compound, case, method, remark, "Et − Ev (+1/-1), a-ZrO₂ [eV]"
H interstitial near the amorphous ZrO₂/amorphous Al₂O₃ interface, "0.6 Å deep in the amorphous Al₂O₃ measured from interface #1, number of bonds: 1 to O for charge +1 e, 1 to Al and 1 to Zr for charge -1 e", TASK, one site in one model; the same calculation in HSE06 missed its lab check, 3.27